DFT results

Within PBEsol, AgNiSn (P42/mmc) is found to have an energy of formation of -0.07 eV per atom.
Within PBEsol, BaSr2CaSe4 (Cmmm) (-0.75% biaxial strain in the (010) plane) is found to have a static permittivity of 12.0.
monoclinic RuGe2 (C2/m, monoclinic) was studied in PBEsol, where its lowest optical phonon at the zone centre (negative if imaginary) equals 120.6 cm⁻¹.
rhombohedral Cd7S2Se3Te2 (R3m, rhombohedral) was studied in AM05 (remark: doubtful: the gap is so narrow that the bands may be crossed or inverted), where its theoretical smallest direct gap equals 0.060 eV.
MnFe2Ge3 (Cmmm) was studied in PET-OMat-S (machine-learned potential), where its lowest optical phonon at the zone centre (negative if imaginary) equals 139.7 cm⁻¹.
monoclinic Ag2Au2SeS (Pm, monoclinic) was studied in PBEsol, where its highest zone-centre vibration of the computed cell equals 316.5 cm⁻¹.
Within HSE06+D3(BJ), Y2N (R-3m) is found to have a volume of 20.0 Å³ per atom.
Within HSE06+D3(BJ), trigonal NbMoSSe3 (P3m1, trigonal) is found to have a volume of 19.0 Å³ per atom.
monoclinic La2YCuO6 (P2/m, monoclinic) was studied in AM05, where its volume equals 14.0 Å³ per atom.
tetragonal Sc2PdCu (P4/mmm, tetragonal) was studied in PBEsol, where its bulk modulus equals 110 GPa.
Within r2SCAN+D4, trigonal CdAgCl3 (P-31m, trigonal) (on the lattice of MgAgCl3) is found to have a mean electronic relative permittivity of 3.694, a long-wavelength refractive index (mean over directions) of 1.922 and a birefringence (extraordinary less ordinary index) of -0.092.
Within SOGGA, tetragonal BeZnSe2 (P-4m2, tetragonal) (+2% uniaxial strain along [001]) is found to have a volume of 19.5 Å³ per atom.